DFT results

compound; symmetry; theory; remark; net spin moment [μB per atom]
rhombohedral GdFeNiCu; No. 160; r²SCAN; the magnetic order is undecided; 1.14
cubic ordered Mg0.75Cd0.25Po; No. 215; r2SCAN+rVV10; -; 0.00
orthorhombic LaScO3; No. 74; r²SCAN; -; 0.00
orthorhombic CsBaVSe4; No. 62; r²SCAN; -; 0.00
monoclinic K2In2As3; No. 12; r²SCAN; -; 0.00
rhombohedral AlSi4C4N; No. 160; HSE; -; 0.00
trigonal Th2NpO6; No. 164; r2SCAN+U; the magnetic order is undecided; 0.33
rhombohedral VSi(BO3)2; No. 148; r2SCAN+U; -; 0.00
trigonal MgPdF6; No. 149; r²SCAN; -; 0.00
monoclinic Ba2Pt5Au; No. 10; r²SCAN; -; 0.00
monoclinic BaPbV2O7; No. 9; r2SCAN+rVV10; -; 0.00
orthorhombic PrTiN2; No. 59; r²SCAN; 4f moments left out; 0.00
Cs2InBi; I41cd; r2SCAN+rVV10; -; 0.00
rhombohedral CaSnSe2; No. 166; HSE; -; 0.00
triclinic Ni2Pd3; No. 2; r²SCAN; -; 0.56
tetragonal MgNiMnF6; No. 113; r2SCAN+U; -; 0.00
tetragonal ZrNbCu; No. 129; r²SCAN; -; 0.00
BaCdSiO4; Ama2; r²SCAN; -; 0.00
hexagonal La2NiI; No. 194; GGA-PBEsol; -; 0.00
Ba3P; C2/m; LDA; -; 0.00
triclinic HgVO3; No. 2; HSEsol; -; 0.00
rhombohedral Na2InSbS4; No. 166; r2SCANh; -; 0.00
rhombohedral Zn4Ga5Al3O16; No. 166; r²SCAN; -; 0.00
tetragonal PbLa2Te4; No. 122; optB86b-vdW; -; 0.00
triclinic Sn3WO6; No. 2; HSE; -; 0.00
orthorhombic Sc5As4Te; No. 71; r²SCAN; -; 0.00
tetragonal Ce2O2Te; No. 139; r²SCAN; -; 0.40
hexagonal Mg3N2; No. 194; r²SCAN; -; 0.00
orthorhombic BaLaNb2O3N3; No. 26; r2SCANh; -; 0.00
cubic Cu7Ag; No. 225; r²SCAN; -; 0.00
GaGe2SbTe6; R3; r2SCAN+rVV10; -; 0.00
triclinic Sr3Ga3N5; No. 2; HSE; -; 0.00